- Sc<sub>3</sub>ZnN<sub>2</sub> (P6<sub>3</sub>/mmc, #194), In-for-Zn substitution, 1-in-8 replacement: MS-PBEl (remark: doubtful: it includes the strain energy of another functional's geometry) ΔE<sub>sub</sub> -0.9 eV